reaction Rh(CH2CHCHCH2)(Cp)* → Rh(CH2CHCCH2)(Cp)* + H* on Rh(111); harmonic transition-state theory on rev-vdW-DF2 (remark: this method missed its lab check on barriers); log10 of the forward rate constant in s⁻¹ at 200 °C 7.0; log10 of the forward rate constant in s⁻¹ at 300 °C 7.9; log10 of the forward rate constant in s⁻¹ at 400 °C 8.6; log10(k_rev/s⁻¹) at 300 °C, per site at unit coverages 1.6; log10 of the fraction of gas-phase collisions with the surface that lead to reaction at 300 °C 0.0
the a fault with a vector of about [0.65 -0.65 0.5], which began as the antiphase boundary on (1 1 0) with displacement vector 1/2[1 -1 1] in CsCl-type OsAl; RPBE (remark: not checked against measurements; it slid to another displacement vector as it relaxed); antiphase boundary (APB) energy 0.266 J/m^2
elementary step C2H2_ads → 2 CH_ads at the Si-terminated tetragonal WSi2(112) surface; harmonic transition-state theory on RPBE//rev-vdW-DF2 (remark: the surface itself rearranges); log10 of the forward rate constant in s⁻¹ at 200 °C 3.0; log10 of the forward rate constant in s⁻¹ at 300 °C 4.8; log10 of the forward rate constant in s⁻¹ at 400 °C 6.1; log10(k_rev/s⁻¹) at 300 °C, per site at unit coverages -1.4; log10 of the fraction of gas-phase collisions with the surface that lead to reaction at 300 °C -0.1
the reaction Al(Me-amd)* → Al* + Me-amd* on Al-terminated θ-CuAl2(001), Me-amd: N,N'-dimethylacetamidinate; harmonic transition-state theory on RPBE//rev-vdW-DF2; log10 of the forward rate constant in s⁻¹ at 200 °C 13.0; log10 of the forward rate constant in s⁻¹ at 300 °C 13.1; log10 of the forward rate constant in s⁻¹ at 400 °C 13.1; log10(k_rev/s⁻¹) at 300 °C, per site at unit coverages 5.0
gaseous MoF4, name: molybdenum tetrafluoride; ωB97M-V//ωB97X-D3(BJ) (remark: the singlet is spin-contaminated, so the true gap is probably about twice this); electronic energy of the singlet state with respect to the triplet state 0.36 eV
the reaction RuO(CH3)F3* + H* → RuOF3* + CH4* on Ru(0001); RPBE//rev-vdW-DF2 (remark: this method puts whole depositions too far uphill); reaction energy with each species adsorbed separately -0.59 eV
Ru solute at the fcc Cu Σ5 (001) twist grain boundary, 1 solute atom per 0.64 nm²; r²SCAN (remark: not checked against measurements); E_seg^FS (substitutional site in bulk Cu → as-cleaved surface site, negative = bound) 0.58 eV
the aqueous cleavage of the Si-O bond of Si(OH)F2-OSiH3 (a cluster model of SiO2) by water (helped by F⁻), 3 further explicit waters, etchant at 1 mol/L, associative path; DLPNO-CCSD(T)/CBS//B3LYP-D4 plus ωB97M-V/SMD solvation (remark: this method missed its lab check); maximum Gibbs energy rise from the reactants or any on- or off-path minimum to a later transition state at 25 °C 63.8 kJ/mol; log10 of the per-bond transition state theory rate in s⁻¹ at 25 °C in 1 M etchant 1.6